Simulation summary

| Crystal | Symmetry | System | Theory | Remark | Result |
|---|---|---|---|---|---|
| monoclinic InGaZnO4 | P2/m | complex formed by a tungsten atom occupying an indium lattice site and a nitrogen atom occupying an oxygen lattice site, Ga and Zn ordered in rows, charge +1, spin 1/2, on the In site with 6 O at a mean 2.19 Å and the O site with 1 Ga and 3 In at a mean 2.15 Å, about Cs symmetry, nucleus: In with 6 O at 2.15 to 2.23 Å, 3.32 Å from the atom with the most spin, mean of 2 alike | PBEsol on HSE06 geometries | sensitive to the k-mesh | quadrupole coupling eQVzz/h of ¹¹⁵In 174 MHz; net spin on the atom (in its Voronoi cell) 0.032 electrons |
| Ir(111) slab with a p(2×2) array of O adatoms in threefold fcc positions (¼ monolayer) | - | C atom (bonded to H and 2 C, and to Ir of the surface) of intact adsorbed (1,3-cyclohexadiene)(methylcyclopentadienyl)iridium, coverage 0.98 per nm² | r2SCAN+rVV10 | partly dissociated, with a bond stretched by over 18%; a bond of the surface opens | bond length C-H 1.09 Å; shortest bond length C-C 1.46 Å; longest bond length C-C 1.55 Å; bond length C-Ir (to the surface) 2.15 Å; height above the adsorbate-free surface's top heavy atom 1.0 Å |
| a-In–Ga–Zn–O with cation ratio In:Ga:Zn = 1:3:2 | - | O atom (bonded to 1 In, 1 Ga and 1 Zn; 1.84 Å from the defect) at interstitial H (charge -1; as a hydroxyl; nearest metals Zn at 2.3 Å, Zn at 2.4 Å, Ga at 2.6 Å, In at 2.6 Å and In at 3.0 Å) | r²SCAN | not checked against measurements; a learned potential made the glass; metals trap two of the electrons, and in HSE06 such forms are almost never as stable as charge +1; without the cell's charged background, about 0.2 eV higher per unit of positive charge; with the core hole its sign may differ | initial-state O 1s binding-energy shift (relative to its element's mean in the defect-free film) -0.46 eV; initial-state O 1s binding-energy shift (relative to the same atom without the defect) 0.09 eV |
| RuCl2(CO)3(ads) → RuCl(CO)3(ads) + Cl(ads) on RuAl(100) (Al termination, H precoverage 13.0 nm⁻²) | - | 1.07 nm² cell | optB88-vdW//rev-vdW-DF2 | the same calculation in rev-vdW-DF2 missed its lab check on clean surfaces' barriers; the layer rearranges into a higher form than its reference, and a lower one may exist; any barrier to entering the layer is left out | energy of the transition state relative to the gas-phase reactant -4.64 eV |
| amorphous In-Ga oxide (In:Ga = 1:5) | - | H atom (neighbours Ga at 1.62 Å (which has 3 O), In at 2.02 Å (4 O); nearest O at 2.61 and 2.65 Å) at interstitial H (charge -1; as H on metal; nearest metals Ga at 1.6 Å, In at 2.0 Å, In at 3.3 Å, Ga at 3.4 Å and Ga at 3.5 Å) | HSE06 on r2SCAN geometries | such values missed their lab check, which had only other elements; a learned potential made the glass; usually not the lowest form at this charge | quadrupole coupling C_Q of ²H 0.073 MHz; field-gradient asymmetry η 0.30 |
| (101)-oriented α-cristobalite SiO2 with a single-silanol surface concentration of 4.9 × 10¹⁴ cm⁻² | - | O atom (in C3H9O4Si; bonded to C and Si; accepting an H bond from O) of the adsorbed product of the step O-SiHMe(OEt)* + O3 → O-SiMe(OEt)(OOOH)* (earlier: SiHMe(OEt)2 binds at O-H and loses OEt as EtOH), coverage 0.61 per nm² | r2SCAN ΔSCF on r2SCAN+rVV10 geometries | not checked against measurements; the product may have lower forms | core-level O 1s binding-energy shift (relative to O bonded to C and Si in gaseous SiHMe(OEt)2) 0.63 eV; initial-state part of the O 1s shift (relative to O bonded to C and Si in gaseous SiHMe(OEt)2) 1.40 eV; final-state (screening) part of the O 1s shift (relative to O bonded to C and Si in gaseous SiHMe(OEt)2) -0.77 eV |
| a-In–Ga–Zn–O with cation ratio In:Ga:Zn = 1:2:1 | - | O atom (bonded to 2 Ga and 1 Zn; 3.24 Å from the defect) at an O vacancy with one H 3.5 Å away (charge -1; as H on metal; the missing O was bonded to 1 In and 2 Ga; the metals nearest to the vacant site are In at 1.5 Å, Ga at 1.7 Å, In at 2.6 Å, Ga at 2.9 Å and Ga at 3.2 Å) | r²SCAN | not checked against measurements; a learned potential made the glass; metals trap two of the electrons, and in HSE06 such forms are almost never as stable as charge +1; without the cell's charged background, about 0.2 eV higher per unit of positive charge; with the core hole its sign may differ | initial-state O 1s binding-energy shift (relative to its element's mean in the defect-free film) -0.22 eV; initial-state O 1s binding-energy shift (relative to the same atom without the defect) -0.10 eV |
| the reaction Al(CH3CH(CH2)CH3)2(Me-amd)* → Al(CH3CH(CH2)CH3)(Me-amd)* + CH3CH(CH2)CH3* on Al-terminated Ni2Al3(10-11) | - | Me-amd: N,N'-dimethylacetamidinate | harmonic transition-state theory on RPBE//rev-vdW-DF2 | the barrier may be too low, as DFT didn't follow the whole path | log10 of the forward rate constant in s⁻¹ (200 °C) 5.3; log10 of the forward rate constant in s⁻¹ (300 °C) 6.6; log10 of the forward rate constant in s⁻¹ (400 °C) 7.5; log10 of the backward rate constant in s⁻¹ (300 °C, per site at unit coverages) -3.5; log10 of the reaction probability per collision from the gas (300 °C) -13.1 |
| monoclinic HfO2 | - | complex formed by the lithium interstitial and a tin atom occupying a hafnium lattice site, net spin 0 μB at charge +1 and 1 μB at charge 0 | r²SCAN | one charge is never the lowest (negative U) | mass-weighted displacement ΔQ between the charge states (+1/0) 2.15 amu^½ Å; largest displacement of an atom between the charge states (+1/0) 0.23 Å |
| bare Ru(0001) | - | ordered monolayer of the phosphonic acid C6H2F5O3P (R-PO(OH)2 → RPO3H* + ½ H2, R = pentafluorophenyl), 3.17 molecules per nm², 2 per cell | BEEF-vdW on rev-vdW-DF2 geometries | not checked against measurements | reaction energy per molecule (from the uncoated surface and the gas, negative if favourable) -1.86 eV; work function of the uncoated surface 5.23 eV |
| clean Ni(111) | - | Cl atom (in Cl4Mo; bonded to Mo, and to Ni of the surface; one of 2 alike) of the adsorbed product of the step MoCl5 → MoCl4* + Cl*, coverage 1.20 per nm² | r2SCAN ΔSCF on r2SCAN+rVV10 geometries | not checked against measurements; the product may have lower forms | core-level Cl 2p3/2 binding-energy shift (relative to Cl bonded to H in gaseous HCl, after adding the adsorbate-free surface's work function) -4.05 eV; initial-state part of the Cl 2p3/2 shift (relative to Cl bonded to H in gaseous HCl, after adding the adsorbate-free surface's work function) 0.16 eV; final-state (screening) part of the Cl 2p3/2 shift (relative to Cl bonded to H in gaseous HCl, after adding the adsorbate-free surface's work function) -4.21 eV |
| Cl-covered Pd(100) at a coverage of 9.9 Cl atoms/nm², starting from the clean surface | - | 1.21 nm² cell | r2SCAN+rVV10 | its electronic state is in doubt; r2SCAN+rVV10's magnetism here may be an artefact | mean Bader charge (added Cl bonded to 2 Pd) -0.37 e; mean Cl-Pd bond length (added Cl bonded to 2 Pd) 2.392 Å |
| the gas-phase dissociative electron attachment e⁻ + YH(NMe2)2 → YH(NMe2) + NMe2⁻ | - | - | PBE0-D3(BJ)//ωB97X-D3(BJ) | not checked against measurements | thermochemical threshold energy at 0 K 3.16 eV |
| near-interface V_O for SiO2 on the polar c-plane faces of 4H-SiC | - | 5.2 Å into the amorphous SiO2 from interface 1, the Si face, (0001), of 4H-SiC against SiO2, total charge 0, reaction: Si-Si + NH3 → Si-NH2 + H-Si | HSE | one path at one site in one model; an end point may not be fully relaxed; the path dips below its start; the reactants have a lower arrangement; not checked against measurements | energy of the initial state relative to the neutral site alone and NH3 in the gas 0.31 eV |
| single Fe adatom on one-layer MoSe2 | - | unreacted with the surface | r2SCAN+rVV10 | this method missed its lab check | binding energy against the free atom (positive if bound) 1.66 eV |
| zinc-blende ZnSe | F-43m | In on Zn's site next to interstitial H, charge 0, C3v symmetry, local vibrational mode: the highest of 2, mainly a stretch of In-H | HSE06 at r2SCAN's lattice | - | harmonic wavenumber (64-site cell, one k-point) 1518 cm-1 |